Calculations on an O vacancy near the interface of amorphous Al2O3 on amorphous InGa3Zn2O8 (5.0 Å into the amorphous InGa3Zn2O8 from interface 1, at a site bonded to 2 Ga + 2 Zn) with TASK (remark: one site in one model; includes a wider rearrangement of the stack; not converged with the cell's size; a lower structure may be missing; the same calculation in HSE06 missed its lab check) yield an ε(+2/0) − E<sub>VBM</sub>, a-InGa<sub>3</sub>Zn<sub>2</sub>O<sub>8</sub> of 1.60 eV. With HISS, we obtain for V_O with 2 added H near the a-HfO<sub>2</sub>/a-InGa<sub>3</sub>Zn<sub>2</sub>O<sub>8</sub> interface (2.5 Å into the amorphous InGa3Zn2O8 from interface 1) (remark: one site in one model; a metastable level in HSE06; the glass itself may hold the carrier; the same calculation in HSE06 missed its lab check) an ε(+1/0) − E<sub>VBM</sub>, a-InGa<sub>3</sub>Zn<sub>2</sub>O<sub>8</sub> of 3.56 eV.